Computed values

Crystal & Symmetry & System & Theory & Remark & Result & experiment \\
\hline
CsRbLi3Br5 & Cm & - & GGA-PBEsol & - & directionally averaged hole effective mass (harmonic mean) 1.175 mₑ; isotropic shear modulus μ (Hill approximation) 8.20 GPa; Young's modulus (Voigt–Reuss–Hill average) 21.02 GPa; Poisson's ratio νH in the Hill approximation 0.281; speed of sound (longitudinal, polycrystalline) 2.720 km s⁻¹ & - \\
BaSr8As6 & R-3 & - & DFT-LDA & doubtful: it includes the strain energy of another functional's geometry & E_form -1.14 eV atom⁻¹ & - \\
MgSnF6 & Fm-3m & - & TASK & - & calculated band gap 7.96 eV & - \\
SrMg2Bi2 & P-3m1 & - & HSE06 hybrid DFT & - & E_form -0.73 eV atom⁻¹ & - \\
TaP2 & C2/m & - & HSE06 hybrid DFT & - & minimum optical phonon frequency ω_min at the Γ point (imaginary modes negative) 150.0 cm⁻¹ & - \\
Li7TaO6 & R3 & +2.4% uniaxial strain along [0001] & AM05 & - & average volume per atom 9.4 Å³/atom & - \\
IrNiIn4 & P4/mmm & - & AM05 & - & E_form -0.13 eV atom⁻¹ & - \\
Li5In4 & P-3m1 & - & r2SCAN meta-GGA & - & phonon-limited basal-plane resistivity at 300 K 13.58 μΩ cm; ρph(300 K) along c 13.61 μΩ cm; electron-phonon interaction constant lambda 0.259; electron mean free path at 300 K 18.59 nm & - \\
La3Ga2 & I4/mmm & +3% biaxial strain in the (001) plane & AM05 & - & calculated band gap 0.00 eV & - \\
CuTaGe & I4/mmm & - & PET-OMat-S (machine-learned potential) & - & E_form -0.15 eV atom⁻¹ & - \\
InRuAs & P-62m & on the lattice of MgRuAs & optB88-vdW & - & D(E) averaged from about 0.2 eV below to about 0.2 eV above EF 0.667 states/eV per atom & - \\
Ba2TlTaO6 & Fm-3m & +1.6% uniaxial strain along [001], other dimensions held & HSE06 hybrid DFT & - & minimum optical phonon frequency ω_min at the Γ point (imaginary modes negative) -91.53 cm⁻¹ & - \\
Zr4Cd & I4/mmm & - & MACE-MPA-0 (machine-learned potential) & - & minimum optical phonon frequency ω_min at the Γ point (imaginary modes negative) 69.21 cm⁻¹ & - \\
TiPtCu2 & P4/mmm & - & SevenNet-l3i5 (machine-learned potential) & - & average volume per atom 13.8 Å³/atom & - \\
tetragonal BaO2 & I4/mmm & - & MACE-MPA-0 (machine-learned potential) & - & E_form -2.04 eV atom⁻¹ & formation enthalpy = -151 kcal/mol \\
BSi2P & I-42d & - & PET-MAD-S 1.6+D3(BJ) (machine-learned potential) & - & isotropic shear modulus μ (Hill approximation) 86.15 GPa; Young's modulus (Voigt–Reuss–Hill average) 211.4 GPa; C11 209.7 GPa; C12 86.71 GPa; C13 87.97 GPa; C33 215.7 GPa & - \\
Y3O & P6322 & - & optB86b-vdW & - & D(E) averaged from about 0.2 eV below to about 0.2 eV above EF 1.292 states/eV per atom & - \\
KBaAs & F-43m & on the lattice of KBaP & TASK & - & calculated minimum direct energy gap 2.454 eV & - \\
HgAlSBr & P3m1 & - & HSE06+D3 & without LO-TO splitting & top zone-centre optical mode 517 cm⁻¹ & - \\
ZnTe & - & +1% uniaxial strain along [111] & LDA+SOC & - & calculated band gap 0.94 eV & unstrained ZnTe (F-43m): band gap = 2.28 eV (298 K) \\
HfNbSiN & R3m & - & MACE-MPA-0 (machine-learned potential) & - & isotropic shear modulus μ (Hill approximation) 51.27 GPa; Young's modulus (Voigt–Reuss–Hill average) 138.7 GPa; C11 219.1 GPa; C12 104.8 GPa; C13 135.9 GPa; C33 224.2 GPa & - \\
In2GaAsSb2 & P3m1 & - & r2SCAN meta-GGA & - & cell length a 4.432 Å; unit-cell edge length c 21.76 Å; calculated density 5.543 g cm⁻³; average nearest-neighbor distance ⟨dNN⟩ 2.679 Å; minimum first-shell coordination distance d_min of In 2.637 Å; distance from In to its farthest first-shell neighbor 2.847 Å & - \\
TiMo2 & Fmmm & - & r2SCAN meta-GGA & - & calculated density 8.387 g cm⁻³; average nearest-neighbor distance ⟨dNN⟩ 2.688 Å; cell length a 3.150 Å; b-axis lattice constant 4.559 Å; unit-cell edge length c 13.22 Å; mean distance between the titanium site and the 8 closest atoms 2.750 Å & - \\
Pb2Ge3C & Cm & - & r2SCAN+rVV10+SOC & - & D(E) averaged from about 0.2 eV below to about 0.2 eV above EF 0.107 states/eV per atom & - \\